{"formula": "AuPt", "sg": "#129", "case": "point defect Pt_Au (q = 0), Pt-rich environment, 36 atoms per supercell", "xc": "r2SCAN+rVV10", "ΔEf [eV]": 0.19}
{"formula": "Cs₂SiH₆", "sg": "#225", "xc": "PBEsol", "lowest q = 0 optical phonon frequency ν_opt (minus sign if imaginary) [cm-1]": 69.76}
{"formula": "Hf₃Sc₅N₈", "sg": "#166", "case": "point defect B_N (next to 3 Hf and 3 Sc), 1/16 substitution", "xc": "PBEsol", "ΔE_sub [eV]": 3.71}
{"formula": "Ca₇Ba₂", "sg": "#162", "case": "point defect Hf_Ca (next to 6 Ba and 6 Ca), doped with 14.3% hafnium", "xc": "PBEsol", "DOS near EF (about ±0.4 eV) [states/eV per atom]": 1.526}
{"formula": "CsCl-type RuTi", "case": "point defect Au_Ru, 1/16 substitution", "xc": "HSE06", "DOS near EF (about ±0.4 eV) [states/eV per atom]": 0.292}
{"formula": "GaTi₄C₃ MAX phase", "case": "point defect Nb_Ti (3-fold site), doped with 3.12% niobium", "xc": "mBEEF", "DOS near EF (about ±0.4 eV) [states/eV per atom]": 0.251}
{"formula": "(101)-oriented PtRu₂Ti₃ surface", "sg": "#123", "case": "film 5.9 angstroms in thickness", "xc": "vdW-DF3-opt1", "DOS near EF (about ±0.2 eV) [states/eV per atom]": 0.932}
{"formula": "beta-zirconium monosilicide", "case": "point defect Sn_Si, 1/12 substitution", "xc": "r2SCAN-L", "remark": "doubtful: it includes the strain energy of another functional's geometry", "ΔE_sub [eV]": 1.57}
{"formula": "(001)-oriented orthorhombic CsO₄I surface", "case": "film 7.2 angstroms in thickness", "xc": "HSE03+SOC", "CBM depth below vacuum [eV]": 3.77}
{"formula": "tantalum tetratelluride (TaTe₄)", "sg": "#15", "case": "point defect Pd_Ta, 1/6 substitution", "xc": "HSE06", "theoretical occupied-unoccupied gap [eV]": 0.000}
{"formula": "AlCoFe", "sg": "#156", "case": "point defect V_Fe (q = 0) (14-fold site), supercell of 36 atoms", "xc": "mBEEF", "DOS near EF (about ±0.4 eV) [states/eV per atom]": 0.627, "spin polarization near the Fermi level [%]": -37.25, "total magnetization of the cell [Bohr magnetons]": 37.39, "maximum site-projected spin moment [Bohr magnetons]": 2.774}
{"formula": "Al₃Zn₂", "sg": "#164", "xc": "PBEsol", "remark": "without LO-TO splitting", "maximum zone-center phonon frequency (no LO-TO splitting) [cm-1]": 273}
{"formula": "B2 FeCo", "case": "point defect Ir_Co, 1/16 substitution", "xc": "optPBE-vdW", "DOS near EF (about ±0.4 eV) [states/eV per atom]": 0.947, "spin polarization near the Fermi level [%]": -66.12, "total magnetization of the cell [Bohr magnetons]": 70.49, "maximum site-projected spin moment [Bohr magnetons]": 2.744}
{"formula": "hardystonite (ZnCa₂Si₂O₇)", "case": "point defect Bi_Zn, 1/4 substitution", "xc": "PBEsol", "remark": "doubtful: two programs disagree under PBEsol", "maximum site-projected spin moment [Bohr magnetons]": 0.327}
{"formula": "germanium(IV) oxide (GeO₂)", "sg": "#12", "case": "(001) face, film 15.1 angstroms in thickness", "xc": "HISS", "theoretical minimum direct band gap [eV]": 5.769, "measured": "bulk GeO2 (rutile, P42/mnm): band gap = 4.68 eV"}
{"formula": "rock-salt ScS", "sg": "Fm-3m", "case": "Te substituting for S, 1 in 16", "xc": "r2SCAN", "DOS near EF (about ±0.4 eV) [states/eV per atom]": 0.542}